Simulation summary

| Compound | Symmetry | Functional | p-type doping limit above the VBM [eV] |
|---|---|---|---|
| CsGaSb2 (cesium gallium antimonide) | #136 | the study of doping limits (r2SCAN+rVV10, against HSE06's band edges) | -0.29 |